{"formula": "Y,Ge-codoped t-HfO₂ (P42/nmc) with 12.5% Y and 6.25% Ge on the cation sublattice and 3.12% of O sites vacant for charge compensation", "case": "unstressed, disorder represented by a single Hf₂₆Y₄Ge₂O₆₂ quasirandom cell", "xc": "r2SCAN+rVV10", "remark": "the tetragonal cell is distorted, and is tetragonal only on average", "V/N_cation [Å3]": 33.24}
{"formula": "ZnTe", "sg": "F4̄3m, No. 216", "case": "coherent twin interface on the (111) plane, rotational twin, p-type, carrier concentration 2×10^20 cm^-3", "xc": "HSE06 on r2SCAN geometries", "remark": "not checked against measurements; the cell has little or no gap", "planar fault energy [mJ/m²]": 8.3}
{"formula": "aq. reaction producing SiH₃(CH₃) + SiF(NH₂)₃ from HF + Si(NH₂)₃(CH₂SiH₃)", "case": "1 mol dm⁻³ in pure water, undissociated forms, no explicit solvent", "xc": "r2SCAN-D4/SMD//B3LYP-D4", "remark": "checked against only a few measurements; the continuum hydrates HF too weakly", "Gibbs free energy of reaction at 25 °C [kJ/mol]": -152.6}
{"formula": "β-Ga₂O₃", "sg": "C2/m, No. 12", "case": "(N(O) + V(O)) complex, net charge -1, O site (CN = 4) + O site (CN = 3), symmetry C1", "xc": "r²SCAN", "smallest bond length r(N–Ga) at the defect centre [Å]": 1.857, "total magnetic moment (spin contribution) [μB]": 0}
{"formula": "Al₃Nb", "sg": "I4/mmm, No. 139", "case": "randomly distributed Al_Nb substitutional defects, D0_22 phase, defects on 25% of Nb sites, or 6.2 per 100 total sites", "xc": "LDA on PBEsol geometries", "electronic density of states at the Fermi energy, N(EF) [states/(eV atom)]": 0.29}
{"formula": "Mo₃Al", "sg": "Pm3̄n, No. 223", "case": "free-standing [111] nanowire (d = 0.42 nm), 8-atom Al₂Mo₆ repeat unit, axial transport at 300 K", "xc": "RPBE on rescaled r2SCAN geometries", "remark": "not checked against measurements; partly reconstructed from the ideal cut; functionals differ widely on its moments; its moments gain little, and may vanish with more k-points", "ballistic conductance Gb [G₀]": 0.786, "ballistic conductance normalised to cross-sectional area [×10¹⁵ S/m²]": 0.424, "specific ballistic conductance (G/A) divided by its bulk value": 0.844, "electrical conductivity normalized to the bulk value for the same constant relaxation time": 0.558, "fraction of the ballistic conductance carried by the more conductive spin channel [%]": 98}
{"formula": "GaN", "sg": "P6₃mc, No. 186", "case": "Si substituting for Ga at an undissociated basal screw dislocation, Burgers vector 1/3⟨11-20⟩, line along ⟨11-20⟩, core structure: shuffle set, in the middle of a six-membered ring, one defect per 12.7 Å of line", "xc": "HSE06 on r2SCAN geometries", "remark": "the same calculation in r2SCAN missed its lab check in Si", "binding energy to the dislocation in charge state +1 (positive = attractive) [eV]": 0.11}
{"formula": "bare Ru(0001)", "case": "C atom (bonded to H and 2 C; one of 2 alike) of intact adsorbed Mo(C6H6)2, coverage 0.99 per nm²", "xc": "r2SCAN ΔSCF on r2SCAN+rVV10 geometries", "remark": "its lab check passed, but had no case like this; partly dissociated, with a bond stretched by over 18%; at best metastable, as a reacted form is lower", "carbon 1s electron binding energy below the Fermi level after calibration against a single experimental peak [eV]": 284.32}